Task: estimate the HSE06-D3(BJ)//r2SCAN+rVV10 with a ωB97M-V cluster correction result for the reaction MeOH → OMe* + H* (dissociative adsorption) on bare siloxane-terminated α-quartz SiO<sub>2</sub>(0001) (in-plane supercell area of 1.44 nm²) (remark: not checked against measurements).
Answer: adsorption energy prior to reaction (negative values indicate binding) -0.27 eV

Task: estimate the ωB97M-V//r2SCAN+rVV10 result for the etch step (*Si)SiCl3 + HCl(g) → *SiH + SiCl4(g) (HCl breaking the last Si-Si back bond; once the site has reacted with 2 HCl) on Si(111) terminated with one H per outermost Si atom (surface area of 1.15 nm² per cell) (remark: not checked against measurements).
Answer: pre-reaction adsorption energy, negative for a bound state -0.18 eV and best-site net reaction energy including product desorption, relative to the separated reactants -1.21 eV

Task: estimate the HSE06-D3(BJ)//r2SCAN+rVV10 result for the reaction B2H6(g) → BH3* + BH3(g) (dissociative adsorption) at two bonded surface atoms (bare Ge and bare Ge) on otherwise H-passivated Si(110) surface (A = 1.25 nm² per surface cell) (remark: not checked against measurements).
Answer: adsorption energy prior to reaction, negative for binding -0.38 eV, reaction energy ΔE, separated reactants → separated products 1.08 eV and E(separated products, best site found) − E(separated reactants) 0.88 eV

Task: estimate the rev-vdW-DF2//r2SCAN+rVV10 result for the etch step F2(g) → F (on a further Ge and a further Ge) + F (on the site's neighbour Ge), with the surface's Ge-Ge parted (the first reaction of F2 near the Ge-Ge dimer bond of (*Ge)2(*GeF)GeF) on Ge(100)(2×1) with two F atoms per dimer (one on each Ge) (simulation cell of 1.28 nm²) (remark: not checked against measurements).
Answer: pre-reaction adsorption energy (negative = favorable) -0.18 eV and energy of the product state with respect to the non-interacting reactants -5.40 eV

Task: estimate the r2SCAN+rVV10 result for the etch step F2(g) → F (on a further H) + F (on a further N), with the surface's N-H parted, which frees HF (the first reaction of F2 near the Si-N back bond of (*N)SiF3; once the site has reacted with 2 HF) on a-Si<sub>3</sub>N<sub>4</sub> (4.3 F nm⁻², 4.3 NH nm⁻²) (at a site with one Si that starts bonded to F at 1.57, F at 1.58, F at 1.58 and N at 1.67 Å, 1.16 nm² cell) (remark: not checked against measurements; one patch of a glass that a learned potential made; one site of one small amorphous model; the surface is metastable, as it has a lower form).
Answer: pre-reaction adsorption energy (negative = favorable) -0.15 eV

Q: What does r2SCAN+rVV10 give for the reaction MoCl5 → MoCl4* + Cl* (dissociative adsorption) on bare α-Al2O3(0001) (1.37 nm² cell) (remark: not checked against measurements)?
A: The adsorption energy prior to reaction, negative for binding is -3.12 eV and the E<sub>rxn</sub> at the most stable site found (product vs. separated reactants) is -3.68 eV.

Task: estimate the RPBE//r2SCAN+rVV10 result for the reaction PH3(g) → PH2* + H* (dissociative adsorption) at the two atoms of one dimer (bare Si and bare Si) on clean Si(001)-2×1, with one C atom just under the site (2.36 nm² cell) (remark: not checked against measurements; the adsorbed state is at another site).
Answer: adsorption energy prior to reaction, negative for binding -0.67 eV

Q: What does r2SCAN+rVV10 give for the ligand transfer O* + Hacnac → O-H* + acnac* (acnac = 4-iminopent-2-en-2-olate), which hands acnac to a top Hf atom (originally bonded to 5 O) on bare amorphous HfO<sub>2</sub> surface (surface area of 1.19 nm² per cell) (remark: not checked against measurements; one patch of a glass that a learned potential made)?
A: The pre-reaction adsorption energy, negative for a bound state is -2.52 eV, the reaction energy ΔE<sub>r</sub> from the isolated reactants to the product is -2.10 eV and the reaction energy (from the separated reactants to the product, in the surface's lowest form found) is -3.05 eV.